## trigonal YScZr (#156)
rev-vdW-DF2 results
density of states within about 0.2 eV of the Fermi energy: 1.404 states/eV per atom
⟨vF⟩: 2.334 10⁵ m/s